Computed values

Task: estimate the vdW-DF3-opt2 result for TiNb2S6 (space group No. 164).
Answer: D_calc 4.23 g cm⁻³, energy relative to competing phases 10 meV/atom and density of states at the Fermi energy 0.65 per eV per atom

Task: estimate the r²SCAN+U result for CuBe2CoO4 (space group No. 82).
Answer: volume 8.8 Å^3/atom

Q: What does rev-vdW-DF2 give for MoSiSe2S2 (space group No. 156)?
A: The net magnetization is 0.00 μ_B/atom.

Task: estimate the r2SCAN result for Cs2Sc(HPO3)2Cl (space group No. 164).
Answer: D_calc 3.25 g cm⁻³, energy relative to competing phases 10 meV/atom and atomization energy per atom 4.83 eV per atom

Q: What does r2SCAN give for TlInS2 (space group No. 166)?
A: The heat of formation is -0.70 eV per atom.

Task: estimate the HSE06 result for SnGe5Si4 (space group No. 82).
Answer: calculated energy band gap 1.08 eV

Task: estimate the r2SCAN result for the (001) surface of Cu2HgSiSe3S (space group Cm).
Answer: specific surface energy 0.30 J m⁻²

Q: What does an independent-particle absorption spectrum (r²SCAN, shifted to HSE06's gap) give for Si13F42 (space group Pm)?
A: The calculated optical absorption edge minus bandgap is 0.00 eV, the refractive-index anisotropy at 589 nm is 0.204 and the RI at 589 nm is 1.37.